Computed values

Mo₄SSe₇ (#8) (4 GPa) was studied in PET-OMAD-S+D3(BJ) (machine-learned potential), where its volume equals 18 Å³ per atom.
In the lab, unstrained TiH2 (phase not stated) shows a band gap of 0 eV (a metal, no gap). Within DFT-LDA, ε-TiH2 (I4/mmm) (+1% biaxial strain in the (110) plane) is found to have a computed band gap of 0.0 eV.
AsBrCuMg (#123) was studied in DFT-LDA, where its computed band gap equals 0.0 eV.
MgGe3Zn2O6 (P3m1) was studied in r2SCAN+rVV10, where its electron effective mass equals 0.41 electron masses.
Within GGA-PBEsol, AsIn₂Sb (#156) is found to have a lowest optical phonon at the zone centre (negative if imaginary) of 33.04 cm⁻¹.
Within GGA-PBEsol, In₆LaLi (#123) (uniaxial [110] strain of +1%) is found to have a longest distance from La to its first shell of neighbours of 3.348 Å.
Within GGA-PBEsol, O₆Sr₂TiZr (#123) (4 GPa) is found to have a computed smallest direct gap of 2.079 eV.
Cs2CoSe2 (Ibam) (+1.6% biaxial strain in the (100) plane) was studied in GGA-PBEsol (remark: not the ground state), where its longest distance from Co to its first shell of neighbours equals 2.409 Å and its strain normal to the (100) plane equals -1.241 %.